Simulation summary

r²SCAN run on BeIn2SiN4 [#121], (110) face finished: surface energy γ = 1.56 J m-2
r²SCAN+rVV10 run on Hf6ON2 [P-31m] finished: shear modulus μ = 113 GPa, tensile modulus = 284 GPa
r²SCAN run on Fe5Ni7 [#123] finished: maximum on-site magnetic moment = 3.14 μ_B, magnetisation μ0M = 1.70 T, absolute DOS spin polarization at EF = 49 %, ferromagnetic stabilization energy relative to the lowest competing magnetic order = 45 meV per magnetic atom
r²SCAN run on LaMgNi2Ge2 [#164], (01-12) face (remark: on (01−12), with the saddle 0.32 eV below the gas) finished: DFT-r2SCAN reaction barrier for NH3 dissociation starting from the free molecule and clean surface = 0.00 eV
r²SCAN run on Pa2Mo [#139] finished: cell volume per atom = 21.1 A^3/atom
the study of a defect (r²SCAN+rVV10, against HSE06's band edges) run on In2AsP [P-4m2], interstitial Co finished: defect formation energy (DFE) with EF at the center of the band gap, under defect-favoring growth conditions = 1.90 eV, interstitial E_f at EF = Eg/2 (elemental chemical potential) = 1.55 eV
r²SCAN run on Mg2Pt3In [#65] finished: bulk modulus K = 151 GPa
HSE06 run on Ba2HfS4 [#139] finished: calculated E_gap = 1.63 eV